Simulation summary

Task: estimate the PBE result for a sheet of ZrS2 (+1.5% uniaxial strain along a shortest lattice vector, other dimensions held).
Answer: strain energy per atom 1.910 meV per atom and σ2D (uniaxial, tensile positive) 1.081 N/m

Q: What does MACE-MPA-0 (machine-learned potential) give for hexagonal Ti₅Ge₃ (P6₃/mcm) (-3% (11-20) biaxial strain)?
A: The strain energy per atom is 21.84 meV per atom and the mean in-plane normal stress in the tension-positive convention is -7.584 GPa.

Q: What does r2SCAN give for cubic AuAg₃Mg₄ (Im-3m) (-2.25% (001) biaxial strain) (remark: doubtful: the k-mesh, or the interpolation on it, may be too coarse)?
A: The strain energy per atom is 4.968 meV per atom.

Q: What does PBEsol give for trigonal Ge₅Si₃ (P3m1) (-3.6% axial strain along [0001] at fixed cross-section)?
A: The strain energy per atom is 16.09 meV per atom and the uniaxial stress (+ tensile, − compressive) is -6.530 GPa.

Task: estimate the PET-OMAD-S (machine-learned potential) result for rhombohedral OsLiO₃ (R-3c) (+1.5% (0001) biaxial strain).
Answer: strain energy per atom 3.661 meV per atom and mean in-plane normal stress in the tension-positive convention 3.988 GPa

Q: What does PBEsol give for antifluorite Rb2S (Fm-3m) (-3% biaxial strain in the (001) plane, other dimensions held)?
A: The strain energy per atom is 10.77 meV per atom and the mean in-plane normal stress in the tension-positive convention is -1.615 GPa.

Q: What does rigid-ion Morse (force field) give for tetragonal Sn₃Sr₂BaO₉ (P4/mmm) (+2.4% axial strain along [110] at fixed cross-section)?
A: The strain energy per atom is 6.492 meV per atom and the uniaxial stress (+ tensile, − compressive) is 6.191 GPa.

Task: estimate the GFN1-xTB (tight binding) result for tetragonal Al₃PAs₂ (I-4m2) ([100] axis strained uniaxially by +2.25%).
Answer: strain energy per atom 2.771 meV per atom and uniaxial stress (+ tensile, − compressive) 1.789 GPa

Task: estimate the PBEsol result for orthorhombic TiLa₂O₅ (+2.4% axial strain along [100] at fixed cross-section).
Answer: strain energy per atom 4.699 meV per atom and uniaxial stress (+ tensile, − compressive) 4.172 GPa

Q: What does PET-OMat-S (machine-learned potential) give for tetragonal TiBaO₃ (P4mm) ([110]–[001] shear strain: +1.8%) (remark: doubtful: the cells may differ in a second way, such as a distortion that only some of them made, so their differences needn't come from the stated change)?
A: The strain energy per atom is -0.847 meV per atom and the σ_shear is 0.961 GPa.

Task: estimate the PET-OMat-S (machine-learned potential) result for ferroelectric TaLiO₃ (+2.4% (0001) biaxial strain).
Answer: strain energy per atom 7.706 meV per atom and mean in-plane normal stress in the tension-positive convention 4.590 GPa

Q: What does PET-OMat-S (machine-learned potential) give for tetragonal NbFeBa₂O₆ (P4/mmm) (-1.5% (001) biaxial strain) (remark: not the ground state)?
A: The strain energy per atom is 5.817 meV per atom and the mean in-plane normal stress in the tension-positive convention is -4.586 GPa.

Q: What does PBE+D3(BJ) give for laitakarite (Bi4Se3) (R-3m) (+0.8% biaxial strain in the (0001) plane)?
A: The strain energy per atom is 0.839 meV per atom and the mean in-plane normal stress in the tension-positive convention is 0.549 GPa.

Q: What does GFN1-xTB (tight binding) give for InGaN2 (P-4m2) (+1% biaxial strain in the (001) plane, other dimensions held)?
A: The strain energy per atom is 1.782 meV per atom and the mean in-plane normal stress in the tension-positive convention is 1.878 GPa.

Task: estimate the rigid-ion Morse (force field) result for tetragonal TiZrBa₂O₆ (P4/mmm) ([110] axis strained uniaxially by +1.5%).
Answer: strain energy per atom 2.332 meV per atom and uniaxial stress (+ tensile, − compressive) 3.580 GPa

Task: estimate the MACE-MPA-0+D3(BJ) (machine-learned potential) result for BiSb3SeTe5 (Cm) (+2.4% biaxial strain in the (100) plane).
Answer: strain energy per atom 5.803 meV per atom and mean in-plane normal stress in the tension-positive convention 1.200 GPa

Q: What does MACE-MPA-0 (machine-learned potential) give for tetragonal AuMgNa₄ (I422) (+3% (110) biaxial strain)?
A: The strain energy per atom is 5.716 meV per atom and the mean in-plane normal stress in the tension-positive convention is 0.996 GPa.

Task: estimate the MACE-MPA-0 (machine-learned potential) result for monoclinic AlGaO₃ (Cm) (-1.6% (100) biaxial strain).
Answer: strain energy per atom 4.443 meV per atom and mean in-plane normal stress in the tension-positive convention -4.402 GPa

Q: What does PBEsol give for a 2D slab of BiSnSbTe₄ (both in-plane lattice constants changed by +3%)?
A: The strain energy per atom is 12.28 meV per atom and the average in-plane stress (tensile positive) is 2.675 N/m.

Task: estimate the PET-OMAD-S (machine-learned potential) result for trigonal Zn₂SeTe (P3m1) (+2% (10-10) biaxial strain).
Answer: strain energy per atom 6.232 meV per atom and mean in-plane normal stress in the tension-positive convention 1.952 GPa

Q: What does MACE-MPA-0 (machine-learned potential) give for tetragonal LuSi₂NbO₈ (I-4m2) (+2.4% (100) biaxial strain)?
A: The strain energy per atom is 17.82 meV per atom and the mean in-plane normal stress in the tension-positive convention is 10.13 GPa.

Task: estimate the PBE result for cubic Te (Pm-3m) ((001)-plane biaxial strain: +2%, cell clamped out of plane) (remark: doubtful).
Answer: strain energy per atom 9.445 meV per atom

Task: estimate the PET-OMat-S (machine-learned potential) result for tetragonal Fe₂BaPAs (I4mm) ([110] axis strained uniaxially by +1.2%).
Answer: strain energy per atom 1.197 meV per atom and uniaxial stress (+ tensile, − compressive) 1.609 GPa

Task: estimate the PBEsol result for rhombohedral Sn₅Se₂Te₃ (R-3m) ([0001] axis strained uniaxially by -1.2%).
Answer: strain energy per atom 0.591 meV per atom and uniaxial stress (+ tensile, − compressive) -0.534 GPa

Task: estimate the PET-OMat-S (machine-learned potential) result for tetragonal VTiO₄ (I-4m2) (+1.2% (001) biaxial strain).
Answer: strain energy per atom 2.766 meV per atom and mean in-plane normal stress in the tension-positive convention 3.118 GPa

Q: What does LDA give for rhombohedral MoSTe (R3m) (-0.8% (0001) biaxial strain)?
A: The strain energy per atom is 2.001 meV per atom and the mean in-plane normal stress in the tension-positive convention is -1.821 GPa.

Q: What does MACE-MPA-0 (machine-learned potential) give for orthorhombic Ni₂GeSi (Pmm2) ([100] axis strained uniaxially by +3%) (remark: doubtful)?
A: The strain energy per atom is 1.592 meV per atom and the uniaxial stress (+ tensile, − compressive) is 1.404 GPa.

Task: estimate the PBE result for monoclinic PdPtF₈ (C2) ([100] axis strained uniaxially by -0.5%).
Answer: strain energy per atom 0.069 meV per atom and uniaxial stress (+ tensile, − compressive) -0.172 GPa

Task: estimate the MACE-MPA-0 (machine-learned potential) result for Re3Mn3In2C2 (P-4m2) (-4.5% biaxial strain in the (001) plane) (remark: not the ground state).
Answer: strain energy per atom 73.86 meV per atom and mean in-plane normal stress in the tension-positive convention -22.36 GPa

Q: What does PET-MAD-S 1.6+D3(BJ) (machine-learned potential) give for K2TaNbO6 (P4mm) (+1.6% biaxial strain in the (001) plane, other dimensions held)?
A: The strain energy per atom is 8.469 meV per atom and the mean in-plane normal stress in the tension-positive convention is 6.417 GPa.

Q: What does PW91 give for CuAu-ordered Ga2AsSb (P-4m2) (+1% uniaxial strain along [001])?
A: The strain energy per atom is 0.539 meV per atom and the uniaxial stress (+ tensile, − compressive) is 0.636 GPa.

Task: estimate the MACE-MPA-0 (machine-learned potential) result for rhombohedral Ti₅C₂N₃ (R-3m) ((0001)-plane biaxial strain: +2%, cell clamped out of plane).
Answer: strain energy per atom 14.99 meV per atom and mean in-plane normal stress in the tension-positive convention 11.71 GPa